Within the study of adsorption in HSE06 (starting from r²SCAN's structures), the (110) surface of Zr2N (P42/mnm) is found to have an adsorption energy E_ads of CO calculated with the HSE06 hybrid functional of -2.355 eV. The (112) surface of tantalum rhodium silicide (TaRhSi) (Pnma) was studied in r2SCAN, where its specific surface energy equals 2.5 J/m².